Computed values

Calculations on monolayer GaSe-type AlS on a polar monolayer of α-In2Se3-type Ga2S3 (1×1 on 1×1 cells, the polar layer strained to fit, the polar layer's dipole away from GaSe-type AlS, which lies on its sixfold side) with optB86b-vdW (remark: not checked against measurements; this method probably binds layers somewhat too strongly) yield an interlayer binding energy of 20.26 meV/Å².
Calculations on an In atom (bonded to 6 O; 3.70 Å from the defect) at an O vacancy with one H 4.2 Å away (charge -1; as H on metal; the missing O was bonded to 1 In and 2 Ga; the metals nearest to the vacant site are Zn at 1.7 Å, In at 1.8 Å, In at 2.3 Å, In at 2.4 Å and Ga at 3.5 Å) in amorphous In-Ga-Zn oxide (In:Ga:Zn = 4:1:1) with LAK on r2SCAN geometries (remark: such values missed their lab check, which had only other elements; a learned potential made the glass; metals trap two of the electrons, and in HSE06 such forms are almost never as stable as charge +1) yield a quadrupole coupling C_Q of ¹¹⁵In of -158 MHz.